Simulation summary

compound & space group & system & functional & remark & result \\
\hline
orthorhombic CaMg5Pt6 & Cmmm, orthorhombic & (0 1 0) slab, 19.1 Å thick film & HSE03 & - & work function 3.97 eV \\
Nb & Im-3m & As substituting for Nb, 6.25% As & r2SCAN & - & density of states within about 0.4 eV of the Fermi level 1.099 states/eV per atom \\
monoclinic ZnMoF6 & C2/m, monoclinic & free-standing 2D crystal, layer count 1 & HSE06+SOC & - & ionization potential 7.81 eV \\
monoclinic Na2TiNi2S4 & C2/m, monoclinic & (0 1 0) slab, 3.5 Å thick film & HSE06 & - & ionization potential 5.53 eV \\
RbKLiAs & P21/m & - & HSE06 & doubtful & hole mass (harmonic mean over directions) 3.784 m_e \\
orthorhombic Y2Co2Ga & Cmmm, orthorhombic & (1 0 0) slab, 3.7 Å thick film & HSE06 & - & computed band gap 0.00 eV \\
strontium tungstate & - & (010)-oriented slab, ca. 12 Å thick, in the ordered crystal's own setting, outermost O sites occupied by Se & LDA & - & ionization potential 5.85 eV \\
tetragonal YLF & I41/a, tetragonal & (0 0 1) slab, 5.3 Å thick film & HSE06 & - & ionization potential 10.31 eV \\